Calculated properties

Ti3ZnN (Cmcm) by r²SCAN -> elastic modulus c44 105 GPa, elastic modulus c55 104 GPa, elastic modulus c66 120 GPa
TaSi2 (I4/mmm) by r²SCAN -> ρλ product along the least favorable axis 15.6 ×10⁻¹⁶ Ω m²
Y2RhAl8 (P4/mmm, No. 123) by r²SCAN -> interband imaginary permittivity ε″ at 0.5 eV 27, interband imaginary permittivity ε″ at 0.75 eV 21, interband imaginary permittivity ε″ at 1 eV 22, interband imaginary permittivity ε″ at 1.25 eV 31, interband imaginary permittivity ε″ at 1.5 eV 26, interband imaginary permittivity ε″ at 2 eV 24
CaZnSb2 (Pnma, No. 62) by r2SCAN+rVV10 -> V/N 25.4 Å³ per atom
TlCr5S8 (C2/m) by r²SCAN -> shear modulus G 38.7 GPa, E-modulus 96.5 GPa, Poisson's ratio σ 0.25, mass per unit volume 4.61 g/cm^3, modulus of hydrostatic compression 61.3 GPa, universal anisotropic index 0.46
Sr4Zn2In (R-3m, No. 166) by r²SCAN -> calculated band gap 0.00 eV
Ca3Ni4B4N3 (I4/mmm) by r²SCAN -> V/N 11.1 Å³ per atom
Tl3MnV2F9 (P-3m1, No. 164) by r2SCAN+U -> magnitude of ms(Mn) with SOC 4.27 μB, magnitude of ms(V) with SOC 2.28 μB, net spin magnetic moment including spin–orbit interaction 5.00 μB per formula unit
RaSr3Br8 (I4/mmm) by r2SCAN+rVV10 -> energy above hull (E_hull) 33 meV per atom, atomisation energy per atom 4.03 eV/atom, mass per unit volume 4.47 g/cm^3, SOC-corrected formation energy -2.410 eV/atom
CsAgBrF (P63mc, No. 186) by r2SCAN+rVV10 -> number of 2p electrons per fluorine atom in filled states 5.8, band center ε_2p − E_VBM of occupied F states -2.35 eV
Cu2CoTe3 (C2/m, No. 12) by HSE06 -> calculated band gap 0.00 eV
Li3FeAl2O6 (C2/m, No. 12) by r2SCAN+U -> magnetization M 0.00 Bohr magnetons per atom
Cs2AuBr7 (I4/mmm, No. 139) by r2SCAN+rVV10 shifted to the HSE06 gap -> ordinary refractive index at 589 nm 3.45, refractive index nc at 589 nm 3.17
CsKPtBi2 (Pmma) by r2SCAN+rVV10 -> V/N 36.9 Å³ per atom
Cu2ZnO3 (Pmmn, No. 59) by r2SCAN+U -> enthalpy of formation -1.06 eV/atom
Ta2Mn3Al (P63/mmc) by r²SCAN -> size of the Mn NMR quadrupolar coupling CQ 23.2 MHz, highest NQR transition frequency for Mn 6.96 MHz, principal EFG component Vzz at the Al site -1.41 ×10²¹ V/m², asymmetry parameter η of the Al EFG tensor 0.10, size of the Al NMR quadrupolar coupling CQ 5.00 MHz, highest NQR transition frequency for Al 1.50 MHz
Ba3Mn2MoO9 (P-3m1, No. 164) by HSE06 -> calculated single-spin-channel band gap 3.33 eV
Cs2LiNbSe4 (Fddd, No. 70) by r2SCAN+rVV10 -> size of the Li NMR quadrupolar coupling CQ 0.045 MHz, highest NQR transition frequency for Li 0.023 MHz, principal EFG component Vzz at the Nb site 1.20 ×10²¹ V/m², asymmetry parameter η of the Nb EFG tensor 0.85, size of the Nb NMR quadrupolar coupling CQ 9.27 MHz, highest NQR transition frequency for Nb 1.45 MHz
Ba3SbAs (P21/c) by r2SCAN+rVV10 -> pressure coefficient of the band gap dE_g/dP -59.2 meV/GPa, calculated hydrostatic deformation potential of the gap (dE_g/dlnV) 1.53 eV, calculated change in the smallest direct energy gap per unit volumetric strain -0.71 eV, modulus of hydrostatic compression 25.8 GPa
AgTiWO6 (C2/c, No. 15) by r²SCAN -> energy above hull (E_hull) 69 meV per atom, atomisation energy per atom 5.73 eV/atom, mass per unit volume 6.66 g/cm^3, SOC-corrected formation energy -2.104 eV/atom
Y2TeS (R3m) by r2SCAN+rVV10 -> N_4d(EF) of Y in states/(eV·Y atom) 0.15, N_5s(EF) of Te in states/(eV·Te atom) 0.002, N_5p(EF) of Te in states/(eV·Te atom) 0.014, N_3p(EF) of S in states/(eV·S atom) 0.011
CaPd2Cu3 (P6/mmm) by r²SCAN -> average Bader charge of Ca 1.42 e, average Bader charge of Pd -0.61 e, average Bader charge of Cu -0.07 e
Ba6As2PN (P21/c, No. 14) by r2SCAN+rVV10 -> density of states effective mass for electrons 0.31 m_e, effective density of states in the conduction band at 300 K 4.4e+18 cm^-3, energy separation between the two lowest conduction bands 0.45 eV, hole eff. mass 1.2 m_e, hole density-of-states effective mass 1.5 m_e, effective density of states for holes at T = 300 K 4.8e+19 cm^-3
ScMnPt6 (P4/mmm, No. 123) by r²SCAN -> DOS(EF) 0.80 per eV per atom
Cs2PtPo2 (Immm, No. 71) by r2SCAN+rVV10 -> number of 5p electrons per cesium atom in filled states 6.0, band center ε_5p − E_VBM of occupied Cs states -9.32 eV, number of 5d electrons per platinum atom in filled states 9.1, band center ε_5d − E_VBM of occupied Pt states -2.32 eV, number of 6p electrons per polonium atom in filled states 4.7, band center ε_6p − E_VBM of occupied Po states -2.11 eV
CaLa2SnN (P4/mmm, No. 123) by r2SCAN+rVV10 -> elastic modulus c11 151 GPa, elastic modulus c12 36.7 GPa, elastic modulus c13 40.5 GPa, elastic modulus c33 120 GPa, elastic modulus c44 53.1 GPa, elastic modulus c66 36.9 GPa
Y6Bi3Sb2Te (C2/m, No. 12) by r2SCAN+rVV10 -> average Bader volume per Y atom 17.2 Å3, average Bader volume per Bi atom 44.0 Å3, average Bader volume per Sb atom 43.1 Å3, average Bader volume per Te atom 42.0 Å3
Sc2MgPt4Ga (P4/mmm, No. 123) by r²SCAN -> enthalpy of formation -1.08 eV/atom
CeAmSe3 (Cmcm, No. 63) by HSE06 -> calculated Eg (direct) 0.66 eV
RbCrSnSe4 (Pm, No. 6) by r2SCAN+rVV10 -> hole mass along the b-axis 0.45 m_e, effective hole mass parallel to a 1.3 m_e
Cs3Sc2NpSe6 (C2/m, No. 12) by r2SCAN+rVV10 -> hole mass along the b-axis 2.7 m_e, m* of holes at 8° from the normal to (100) 7.5 m_e, hole effective mass mh* at 8° from [001] 24 m_e
Rb4CaCd3Cl12 (Im-3m, No. 229) by r2SCAN+rVV10 -> electron effective mass 0.38 m_e